Computed values

PBEsol predicts that half-Heusler LuPdSb [F-43m] has a formation energy per atom of -1.08 eV atom⁻¹.

r2SCAN gives PdPtGe [I-4m2] a formation energy per atom of -0.46 eV atom⁻¹.

PBEsol predicts that InGa2PSb2 [I-4m2] has a formation energy per atom of -0.10 eV atom⁻¹.

PBEsol+SOC predicts that BaAlGeH [P3m1] (remark: doubtful: it includes the strain energy of another functional's geometry) has a formation energy per atom of -0.57 eV atom⁻¹.

PBE predicts that Ag3Au [Fm-3m] has a formation energy per atom of -0.01 eV atom⁻¹.

PET-OMAD-S (machine-learned potential) predicts that Pt2Si3 [P-3m1] has a formation energy per atom of -0.38 eV atom⁻¹.

PET-OMat-S (machine-learned potential) gives Ga2AlPN2 [I-4m2] a formation energy per atom of -0.58 eV atom⁻¹.

PBEsol gives BaCa2Sb2 [P-3m1] a formation energy per atom of -1.06 eV atom⁻¹.

PET-OMat-S (machine-learned potential) gives LaAuGa [P6_3/mmc] a formation energy per atom of -0.78 eV atom⁻¹.

MACE-MPA-0 (machine-learned potential) gives WMoCGe [P3m1] a formation energy per atom of 0.06 eV atom⁻¹.

PBE+D3(BJ) gives cubic boron phosphide a formation energy per atom of -0.51 eV atom⁻¹. In the lab, BP (F-43m) shows a formation enthalpy of -29 kcal/mol (cubic, 295 K, from violet phosphorus).

MACE-MPA-0 (machine-learned potential) predicts that ZrInN2 [P4/mmm] (m/n superlattice, m = 1, n = 1) has a formation energy per atom of -0.58 eV atom⁻¹.

r2SCAN predicts that ordered Hf0.25Zr0.75N [I4/mmm] has a formation energy per atom of -1.93 eV atom⁻¹.

LAK predicts that VTa2C3 [P-3m1] has a formation energy per atom of -0.60 eV atom⁻¹.

PBEsol gives YScGaN3 [P3m1] a formation energy per atom of -1.30 eV atom⁻¹.

r²SCAN+rVV10 gives rock-salt ScSe [Fm-3m] a formation energy per atom of -1.83 eV atom⁻¹.

PBEsol predicts that ordered Hf0.75Ti0.25N [P4/mmm] has a formation energy per atom of -1.93 eV atom⁻¹.

PBEsol gives D022 InPd3 a formation energy per atom of -0.46 eV atom⁻¹.

vdW-DF-cx gives Hf2TiCN2 [P3m1] (remark: doubtful: it includes the strain energy of another functional's geometry) a formation energy per atom of -1.81 eV atom⁻¹.

PBEsol predicts that ordered Ta0.5Nb0.5Mo [Fm-3m] has a formation energy per atom of -0.16 eV atom⁻¹.

PBEsol gives ordered Hf0.5Zr0.25Ti0.25N [P4mm] a formation energy per atom of -1.87 eV atom⁻¹.

MACE-MPA-0+D3(BJ) (machine-learned potential) predicts that CsZnCl3 [Pm-3m] has a formation energy per atom of -1.67 eV atom⁻¹.

r²SCAN+rVV10 gives Li4H3Cl [Pm-3m] (remark: doubtful: it includes the strain energy of another functional's geometry) a formation energy per atom of -0.76 eV atom⁻¹.

r2SCAN predicts that RhPtRuAl3 [P4mm] has a formation energy per atom of -1.03 eV atom⁻¹.